DFT results

TiVO4 (space group I-4m2), (100) surface, 5.7 Å film
functional: PBE
magnetization M: 0.13 μB per atom

Al2TaNbO8 (space group No. 30), neutral aluminum-on-niobium antisite defect (Al_Nb), periodic cell with 48 atoms
functional: r2SCAN+D3(BJ)
calculated largest eigenvalue gap in the neighborhood of the Fermi level: 2.839 eV
calculated gap between the highest occupied and lowest unoccupied levels: 0.177 eV

ZnSnAsP(0 1 0) surface (space group No. 9), 8.1 Å slab
functional: r2SCAN
ionization energy: 5.25 eV

tetragonal WSi2(1 1 0) surface (space group No. 139), 11.3 Å slab
functional: PBE
remark: doubtful: it includes the strain energy of another functional's geometry
surface energy σ: 2.27 J m-2